Simulation summary

HSE06, corrected for spin-orbit coupling predicts that Ba₂InSmTe₅ (space group Cmc2₁) (remark: 4f levels left out) has a theoretical least direct gap of 1.19 eV.
revPBE+D3 gives ilmenite (iron titanium trioxide) a lattice constant a of 5.061 Å and a lattice constant c of 13.942 Å. In the lab, it shows a = 5.082, c = 14.027 Å (ilmenite).